HgBa$_{2}$CuO$_{4}$ in P4/mmm, no. 123 by r²SCAN => electronic density of states near the Fermi level (within about 0.2 eV) 0.088 states/eV per atom